Calculated properties

DFT-r2SCAN run on silicon (Si), Sn–H defect pair (Sn_Si–Hᵢ), charge +1, Cs symmetry, atom: the defect's H, with 1 Si and 1 Sn as neighbours finished: bond angle Si-H-Sn = 151 degrees